Q: What does r²SCAN give for triclinic NaAgZr2F11 (P-1)?
A: The average Bader volume per Na atom is 8.7 Å3, the average Bader volume per Ag atom is 15.2 Å3, the average Bader volume per Zr atom is 9.6 Å3 and the average Bader volume per F atom is 16.0 Å3.

Q: What does r²SCAN give for Cu3RhO6 (R3)?
A: The average Bader volume per Cu atom is 7.9 Å3, the average Bader volume per Rh atom is 10.9 Å3 and the average Bader volume per O atom is 10.5 Å3.

Task: estimate the r²SCAN result for tetragonal Y5Mg4Al (P4/mmm).
Answer: average Bader volume per Y atom 22.4 Å3, average Bader volume per Mg atom 29.9 Å3 and average Bader volume per Al atom 36.1 Å3

Q: What does r2SCAN+U+rVV10 give for monoclinic MnSO4·4H2O (P21/c)?
A: The average Bader volume per Mn atom is 10.1 Å3, the average Bader volume per H atom is 1.8 Å3, the average Bader volume per S atom is 3.5 Å3 and the average Bader volume per O atom is 16.3 Å3.

Q: What does r²SCAN give for hexagonal NbNiSn (P63/mmc)?
A: The average Bader volume per Nb atom is 15.3 Å3, the average Bader volume per Ni atom is 14.2 Å3 and the average Bader volume per Sn atom is 19.4 Å3.

Task: estimate the r2SCAN+rVV10 result for TeSO4 (C2/c).
Answer: average Bader volume per Te atom 19.2 Å3, average Bader volume per S atom 13.5 Å3 and average Bader volume per O atom 17.3 Å3

Q: What does r²SCAN give for tetragonal Li2Ti2Ir2GaSi (P-4m2)?
A: The average Bader volume per Li atom is 3.0 Å3, the average Bader volume per Ti atom is 10.3 Å3, the average Bader volume per Ir atom is 25.5 Å3, the average Bader volume per Ga atom is 15.6 Å3 and the average Bader volume per Si atom is 15.5 Å3.

Q: What does r²SCAN give for tetragonal LaAgZnF6 (P42nm)?
A: The average Bader volume per Ag atom is 20.3 Å3, the average Bader volume per La atom is 19.5 Å3, the average Bader volume per Zn atom is 8.7 Å3 and the average Bader volume per F atom is 15.9 Å3.

Q: What does r²SCAN give for tetragonal Ca5PtAg4 (P4/mmm)?
A: The average Bader volume per Ca atom is 14.5 Å3, the average Bader volume per Pt atom is 32.8 Å3 and the average Bader volume per Ag atom is 33.7 Å3.

Task: estimate the r²SCAN result for orthorhombic BaAuGe2 (Cmcm).
Answer: average Bader volume per Ba atom 26.5 Å3, average Bader volume per Au atom 25.6 Å3 and average Bader volume per Ge atom 23.4 Å3

Task: estimate the r²SCAN result for LiAlCl4 (P21/c).
Answer: average Bader volume per Li atom 3.9 Å3, average Bader volume per Al atom 4.5 Å3 and average Bader volume per Cl atom 34.6 Å3

Q: What does r²SCAN give for rhombohedral Ta2CAs (R3m)?
A: The average Bader volume per Ta atom is 12.7 Å3, the average Bader volume per C atom is 11.6 Å3 and the average Bader volume per As atom is 19.5 Å3.